Simulation summary

Calculations on LuScO2 (11-20) (R-3m) (5.2 Å film) with sX-LDA (remark: doubtful) yield a WF of 2.96 eV.

With HSE06 hybrid DFT, we obtain for Ga substituting for Al in Ag2Zn3Al2 (C2/m) (1 in 8) (remark: doubtful: it includes the strain energy of another functional's geometry) a substitutional energy of 0.02 eV.